DFT results

According to r2SCAN, HgBe3Te4(102) [I-42m] has an E_surf of 0.31 J m⁻².
At the r2SCAN+rVV10 level, Cs2ZnSnTe4(10-1) [C2/c] shows an E_surf of 0.24 J m⁻².
According to r2SCAN+rVV10, Ni5SbTe2(001) [I4/mmm] (spin-paired calculation) has an E_surf of 0.25 J m⁻².
According to r2SCAN, Ag2PtO3(001) [Cm] (remark: may be polar) has an E_surf of 1.05 J m⁻².
At the r2SCAN level, the (110) surface of Rb2LiAlF6 [Fm-3m] shows an E_surf of 0.46 J m⁻².
At the r2SCAN level, CdAsP(010) [I212121] shows an E_surf of 0.60 J m⁻².
According to r2SCAN+rVV10, a (111)-oriented surface of chromium trioxide (CrO3) [Pnma] (spin-paired calculation) (remark: perhaps lowered by a distortion) has an E_surf of 0.39 J m⁻².
At the r2SCAN+rVV10 level, the (012) surface of Ga3OCl5 [P21/c] shows an E_surf of 0.15 J m⁻².
According to r2SCAN, a (001)-oriented surface of potassium tetrasilicate (K2Si4O9) [C2/m] has an E_surf of 0.32 J m⁻².
At the r2SCAN level, Fe8Co3Au(112) [P4/mmm] shows an E_surf of 2.39 J m⁻².
According to r2SCAN, a (201)-oriented surface of germanium dioxide (GeO2) [P2/m] has an E_surf of 0.98 J m⁻².
According to r2SCAN, PdTl(10-11) [P63/mmc] (remark: perhaps lowered by a distortion) has an E_surf of 0.22 J m⁻².
At the r2SCAN+rVV10 level, Nb3Ir4In2Sb3(211) [P-43m] (remark: may be polar) shows an E_surf of 2.06 J m⁻².
According to r2SCAN, CoGaO3(20-1) [C2/m] (spin-paired calculation) has an E_surf of 1.03 J m⁻².
According to r2SCAN+rVV10, Ba4PtBi2(101) [I-42d] (remark: may be polar) has an E_surf of 0.62 J m⁻².
According to r2SCAN, the (010) surface of VO2F [Cc] has an E_surf of 0.30 J m⁻².